* ordered Sn0.2Si0.8C (space group Cm, #8): HSE06+D3(BJ) calculated widest gap near the Fermi level 1.850 eV, calculated gap between filled and empty levels 1.850 eV
* ordered SnSe1.5S0.5, nanosheet: PET-MAD-S 1.6+D3(BJ) (machine-learned potential) energy of formation -0.40 eV/atom
* Li4SO3 (space group P3m1): MACE-MPA-0 (machine-learned potential) energy of formation -1.34 eV/atom
* TaMoSSe3 (space group P3m1, #156), Sb replacing S, 1 in every 4 substituted: optB88-vdW density of states within about 0.4 eV of the Fermi level 0.382 states/eV per atom
* Al2NP (space group R3m, #160), neutral interstitial H atom, supercell of 28 atoms: r2SCAN meta-GGA calculated gap between filled and empty levels 0.000 eV
* WTi3O8 (space group Cmmm, #65), neutral Ti vacancy (site 1 of 2), 24-atom cell, μ_i = μ_i(pure element): r2SCAN meta-GGA defect formation energy 5.20 eV
* MgCuAl2 (space group Cmcm, #63), (0 0 1) slab, 7.1-Å-thick slab: DFT (PBEsol) density of states within about 0.2 eV of the Fermi level 0.510 states/eV per atom
* WC-type molybdenum phosphide, (11-20) slab, 9.6-Å-thick slab: DFT (PBEsol) work function 4.61 eV
* ordered Mg0.6Zn0.4O (space group I4/mmm, #139), (1 1 0) slab, 4.3-Å-thick slab: DFT (PBE) electron affinity 3.01 eV
* lanthanum oxyfluoride (space group F-43m, #216), (1 1 0) slab, 10.2-Å-thick slab: HSE06@PBE calculated band gap 5.13 eV
* Sn2GeSeTe2 (space group P3m1, #156), (11-20) slab, 6.4-Å-thick slab: HSE06@PBE electron affinity 4.01 eV
* Sc2VN3 (space group P-3m1): r²SCAN+D3(BJ) energy of formation -1.92 eV/atom
* t-zirconia, (1 0 0) slab, 3.6-Å-thick slab: DFT (PBE) electron affinity 2.65 eV; vs measured: ZrO2 (phase not stated): electron affinity = 2.07 eV
* 2H-lanthanum dibromide, nanosheet, 2L: DFT-LDA work function 4.31 eV
* PtPd2 (space group I4/mmm, #139), (0 0 1) slab, 11.9-Å-thick slab: r2SCAN meta-GGA work function 5.03 eV
* ordered PbTe0.5S0.5 (space group P4/mmm, #123): r²SCAN+rVV10 calculated band gap 0.22 eV
* SrCaTe2 (space group P4/mmm), (110) surface, 12.9 Å film: DFT-LDA calculated smallest direct gap 1.730 eV
* ZrLi (space group P4/nmm, #129), (1 0 0) slab, 4.5-Å-thick slab: r2SCAN meta-GGA (remark: doubtful: it includes the strain energy of another functional's geometry) surface energy 1.28 J/m2
* spinel manganese chromite: r2SCAN meta-GGA largest spin moment on one atom 4.396 μB
* VFe (space group Pm-3m, #221): DFT (PBEsol) calculated band gap 0.00 eV
* Cd4SSeTe2 (space group Pmm2, #25): DFT (PBE) lattice constant a 4.491 Å, lattice constant b 8.990 Å, lattice constant c 6.320 Å, density 5.309 g/cm³, mean distance to the nearest neighbour 2.689 Å, mean distance from Cd to its 4 nearest neighbours 2.750 Å
* ε-iron monosilicide, (0 0 1) slab, 13.3-Å-thick slab: DFT (PBEsol) (remark: doubtful) work function 4.67 eV
* Sn3PbSe2S2 (space group P4/mmm, #123): vdW-DF2 shear modulus (Hill average) 25.84 GPa, Young's modulus (Hill average) 64.51 GPa, Poisson's ratio (Hill average) 0.248, longitudinal speed of sound in a polycrystal 3.821 km/s, transverse speed of sound in a polycrystal 2.211 km/s, elastic Debye temperature 233.0 K
* NbSi2C3 (space group P3m1, #156), neutral Si on the Nb site, 24-atom cell, μ_i = μ_i(pure element): DFT (PBEsol) defect formation energy -0.54 eV
* nickel metavanadate (space group C2/m, #12), nanosheet, 1-layer-thick film: rev-vdW-DF2 electron affinity 5.62 eV
* ordered PbS0.5Se0.5 (space group R-3m, #166), (11-20) slab, 6.5-Å-thick slab: DFT (PBE) mean distance to the nearest neighbour 2.940 Å, distance between the film's outermost nuclei 4.313 Å, shortest distance between two atoms 2.894 Å
* tungsten carbide (space group P6_3/mmc, #194), (10-10) slab, 5.1-Å-thick slab: DFT (PBE) work function 4.72 eV; vs measured: WC (P-6m2): work function = 3.6 eV (298 K)
* CaZn2Sb2 (space group P-3m1, #164), (11-20) slab, 8.8-Å-thick slab: DFT (PBEsol) ionization energy 4.02 eV
* GeSiCSn (space group P3m1), (11-20) surface, 5.6 Å film: DFT (PBE) surface energy 0.96 J/m2
* barium zincate (space group P3_121, #152), (10-10) slab, 6.8-Å-thick slab: vdW-DF-C09 (remark: doubtful: it includes the strain energy of another functional's geometry) surface energy 1.27 J/m2
* W2S2SeTe (space group P3m1, #156), neutral native S interstitial, 24-atom cell, μ_i = μ_i(pure element): r²SCAN+D3(BJ) (remark: doubtful: the cells may differ in a second way, such as a distortion that only some of them made, so their differences needn't come from the stated change) defect formation energy 1.04 eV
* zirconium pentatelluride (space group Cmcm, #63), nanosheet, 1-layer-thick film: DFT-LDA calculated band gap 0.00 eV; vs measured: ZrTe5 (Cmcm): band gap = 0.08 eV (monolayer, 2D topological insulator gap, at surface step edge)